Calculated properties

* a-Ga-Zn-O (cation ratio Ga:Zn = 1:1), O atom (neighbours Ga at 1.85 Å (which has 4 O), Zn at 1.98 Å (4 O), Zn at 2.00 Å (3 O), Zn at 2.27 Å (5 O); 5.92 Å from the defect) at an O vacancy holding one H (charge 0; as H on metal; the missing O was bonded to 2 Ga and 1 Zn; nearest metals Ga at 1.9 Å, Ga at 2.0 Å, Zn at 3.4 Å, Ga at 3.7 Å and Ga at 3.7 Å): r2SCAN meta-GGA (remark: not checked against measurements; a learned potential made the glass; this form is never the stable one in HSE06) isotropic ¹⁷O hyperfine coupling -50.6 MHz, principal ¹⁷O hyperfine value (smallest in size) -42.4 MHz, principal ¹⁷O hyperfine value (middle in size) -42.4 MHz, principal ¹⁷O hyperfine value (largest in size) -67.0 MHz
* SnSe2/Ga2Se3 heterobilayer with polar α-In2Se3-type Ga2Se3, 1×1-on-1×1 interface, polar layer strained to the common lattice, its dipole toward SnSe2 relative to its dipole pointing away: r2SCAN+rVV10 (remark: not checked against measurements; rough, as the gap is nearly or fully closed) change in the electrostatic potential step (vacuum above minus below) 2.417 V
* ordered Hf0.5Zr0.5O2 [Pc, #7], Mg substitutional on Hf next to a Si substitutional on Hf, ordered alloy, lowest-energy configuration for each charge state: HSE06 hybrid DFT (remark: not checked against measurements) relaxation volume (charge -2, Fermi level at the valence band top) 7.3 Å³, relaxation volume (charge -2, Fermi level at the conduction band bottom) 3.8 Å³, slope of the formation energy with tensile biaxial strain in the (001) plane (charge -2, Fermi level at the valence band top) -151 meV/%, slope of the formation energy with tensile strain under uniaxial stress along [100] (charge -2, Fermi level at the valence band top) -32 meV/%
* gaseous HfF2Cl2, name: dichlorodifluorohafnium: G0W0@ωB97X-D3(BJ)//ωB97X-D3(BJ) (remark: not checked against measurements) binding energy of occupied level 7 (counted from the highest, with levels of like energy grouped) 15.9 eV, binding energy of occupied level 8 (counted from the highest, with levels of like energy grouped) 16.5 eV, binding energy of occupied level 9 (counted from the highest, with levels of like energy grouped) 25.2 eV, binding energy of occupied level 10 (counted from the highest, with levels of like energy grouped) 36.4 eV
* hexagonal VSi2 [P6_222, #180], free-standing (10-10) slab, 1.13 nm thick,, 17 atomic layers, symmetric Si termination, as-cut d12 = 0.64 Å to the subsurface Si layer: PBEsol on rescaled r2SCAN geometries (remark: not checked against measurements) excess energy over the bulk crystal (0 K, surplus atoms referred to diamond Si) 0.292 eV/atom, excess energy per nominal surface area (0 K, surplus atoms referred to diamond Si) 2.13 J/m²
* zircon-type HfSiO4, La substitutional on Hf next to a P substitutional on Si, charge -2, atom: O with 1 P at 1.57 Å, 1 Hf at 2.22 Å and 1 La at 2.34 Å, 1.5 Å from the defect: r2SCAN ΔSCF (remark: such values missed their lab check) core-level O 1s binding-energy shift (relative to the perfect crystal) -0.56 eV, initial-state part of the O 1s shift (relative to the perfect crystal) -0.47 eV, final-state (screening) part of the O 1s shift (relative to the perfect crystal) -0.09 eV
* regular Si–Si bond with an extra F near the interface of SiO2 on Si0.25Ge0.75(001) at its own relaxed lattice constant, within Si0.25Ge0.75, 0.7 Å from interface no. 2: r2SCAN meta-GGA (remark: one site in one model; the passivant doesn't stay bonded at the defect; the defect moves or rebonds away from this site; not checked against measurements) binding energy (positive if bound) relative to interstitial F 8.6 Å into the Si0.25Ge0.75 (Fermi level at the VBM of Si0.25Ge0.75) 1.40 eV, binding energy (positive if bound) relative to interstitial F 8.6 Å into the Si0.25Ge0.75 (Fermi level at mid-gap of Si0.25Ge0.75) 1.40 eV, binding energy (positive if bound) relative to interstitial F 8.6 Å into the Si0.25Ge0.75 (Fermi level at the CBM of Si0.25Ge0.75) 1.40 eV
* non-crystalline SiO2 carrying 4.1 fluorine atoms per nm² of surface, C atom (bonded to 3 H and O) of intact adsorbed Hf(MeCp)2Me(OMe), areal coverage of 0.69 per square nanometer: r2SCAN+rVV10 (remark: one small patch, and a learned potential made the glass; the surface is metastable, as it has a lower form; partly dissociated, with a bond stretched by over 18%) shortest bond length C-H 1.08 Å, longest bond length C-H 1.09 Å, bond length C-O 1.43 Å, height above the adsorbate-free surface's top heavy atom -0.4 Å
* cubic Al3Sc [Pm-3m, #221], random distribution of Zr on the Sc sublattice, Sc-site fraction 12%, overall site fraction 2.9/100, no phonons, direction-averaged: LDA + Kubo-Greenwood on PBEsol geometries (remark: over 15% unsure, as the sampled cells differ; the extrapolation to zero broadening is over 20% unsure) residual resistivity 4.3 μΩ cm, residual resistivity per defect concentration 1.5 μΩ cm per % of sites
* gas-phase abstraction Cu(P(CH3)3)(acac) + H → Cu(P(CH2)(CH3)2)(acac) + H2, acac: acetylacetonate: r2SCAN-D4//ωB97X-D3(BJ) (remark: the same calculation in ωB97M-V missed its lab check on activation energies) activation enthalpy at 298 K (from separated reactants, doublet path) -1.0 kJ/mol
* aqueous Si-Ge scission with F⁻ as the etching species (SiH2(GeH3)-GeH3 cluster for SiGe), 2 additional explicit water molecules, 1 M etchant, associative mechanism: PBE0-D3(BJ)/SMD//B3LYP-D4 (remark: this method missed its lab check; the change with temperature is unreliable; ωB97M-V's barriers for Ge and SiGe are far above those from measured etch rates) log10 of the Eyring rate per bond in s⁻¹ (80 °C, 1 mol/L of etchant) 0.7
* In–Sb bond oxidation in In(OH)2(H2O)-SbH2 (InSb cluster model) by aqueous Br2, concerted oxidation pathway, an alternative to the lowest one located, 3 additional explicit waters, etchant concentration 1 mol/L: ωB97M-V/C-PCM//B3LYP-D4 (remark: this method missed its lab check; the metal has fewer neighbors than in many solids, so may react far more easily than its film; the metal may hold too few waters; ωB97M-V's barriers on metals are below measured ones) Gibbs energy barrier at 25 °C (largest rise from the reactants or any minimum reached first) 17.2 kJ/mol
* hexagonal La2O3 [P-3m1], Ni on La's site, net spin 2 μB at charge -1 and 1 μB at charge -2, in a metastable form at charge -2: r2SCAN meta-GGA (remark: it has rearranged away from the named sites; one vibration describes it poorly; the host also self-traps holes; such values missed their lab check) emission width at 0 K (hole capture at charge -2) 0.38 eV
* Ag solute at the bcc Mo Σ3 (110) twist boundary, solute coverage of 1.19 nm⁻²: DFT (PBEsol) (remark: the same calculation in r2SCAN missed its lab check) segregation energy from its most stable site in bulk Mo (negative if bound) (most stable site) -0.30 eV
* isolated H adatom on the bare TiC(100) surface: rev-vdW-DF2 (remark: the same calculation in r2SCAN+rVV10 missed its lab check on barriers) hopping diffusion barrier in the easiest direction 0.974 eV
* interstitial H in amorphous In-Ga-Sn-Zn oxide (In:Ga:Sn:Zn = 2:1:1:2), 145-atom sample no. 2: HSE06 + transition-state theory with r2SCAN prefactors (remark: a learned potential made the glass; the activation energy is too high, to judge by measurements on In-Ga-Zn oxides) activation energy of the defect's diffusivity (charge +1, 100 to 400 °C) 1.28 eV, log10 of the diffusivity's Arrhenius prefactor in cm²/s (charge +1, 100 to 400 °C) -1.2
* 4H-SiC(0001) with every top Si atom capped by one OH, reaction O-H* + SiH3(NiPr2) → O-SiH3* + HNiPr2 (first ligand exchange), 0.98 nm² supercell: RPBE//r2SCAN+rVV10 (remark: not checked against measurements; on the hexagonally stacked one of this polytype's two terraces) adsorption energy before reaction (negative if bound) 0.34 eV, reaction energy (from the separated reactants to the separated products) -0.32 eV
* As2Se3 glass, one triplet O2 molecule, most stable site in a single supercell, center 2.81 Å from the nearest unperturbed host atom, shortest guest–host distance d(O–Se) = 3.37 Å: r2SCAN+rVV10 (remark: not checked against measurements; a learned potential made the glass; the search can miss sites where the gas takes an electron or reacts) solution energy (from the free gas, negative if bound) -0.21 eV, zero-point correction to the solution energy 0.01 eV
* the aqueous cleavage of the Si-Si bond of Si(NH2)3-SiH3 (a cluster model of silicon-rich nitride) by water, 3 further explicit waters, in pure water, associative path: LC-ωPBE-D3(BJ)/SMD//B3LYP-D4 (remark: this method missed its lab check) Gibbs energy barrier at 25 °C (largest rise from the reactants or any minimum reached first) 82.4 kJ/mol, log10 of the Eyring rate per bond in s⁻¹ (25 °C, in pure water) -1.6
* elementary step CH3N(CH3)CH2CHNCH* + * → N(CH3)2* + CH2CHNCH* on Al-terminated NiAl(100): RPBE//rev-vdW-DF2 (remark: not checked against measurements) reaction energy (each species adsorbed separately) -0.78 eV
* H2 on Rh(111) with 1.9 hfac nm⁻² preadsorbed, 1.57 nm² cell, hfac: hexafluoroacetylacetonate: RPBE//rev-vdW-DF2 (remark: the same calculation in rev-vdW-DF2 missed its lab check on clean surfaces; it may split as it lands; the clean surface's cell may differ in width) change in adsorption energy from the clean surface (positive if weaker) 0.19 eV
* COOH* → CO* + OH* on ZrSi2(021): non-spin-polarized r2SCAN+rVV10//rev-vdW-DF2 in VASP (remark: the same calculation in rev-vdW-DF2 missed its lab check; these minima needn't be the lowest) forward barrier from the local minimum just before the transition state 0.550 eV, reverse barrier from the local minimum just after the transition state 0.032 eV
* gaseous Cr(C6H6), name: (benzene)chromium: G0W0@ωB97X-D3(BJ)//ωB97X-D3(BJ) (remark: not checked against measurements) binding energy of occupied level 7 (counted from the highest, with levels of like energy grouped) 13.6 eV, binding energy of occupied level 8 (counted from the highest, with levels of like energy grouped) 15.3 eV, binding energy of occupied level 9 (counted from the highest, with levels of like energy grouped) 15.7 eV, binding energy of occupied level 10 (counted from the highest, with levels of like energy grouped) 16.5 eV, binding energy of occupied level 11 (counted from the highest, with levels of like energy grouped) 18.2 eV, binding energy of occupied level 12 (counted from the highest, with levels of like energy grouped) 20.4 eV
* wurtzite GaN [P63mc], Cu on Ga's site, charge -2, atom: N with 3 Ga at 1.88 Å and 1 Cu at 2.08 Å, 2.1 Å from the defect: r2SCAN meta-GGA Bader charge of N (ground state) -1.59 e, change in the Bader charge of N (from the perfect crystal) 0.02 e